DFT results

## In2PSb in R3m
SevenNet-l3i5 (machine-learned potential) results
bulk modulus: 43 GPa

## CdSnSSe in P4/mmm
PET-MAD-S 1.6 (machine-learned potential) results
bulk modulus: 60 GPa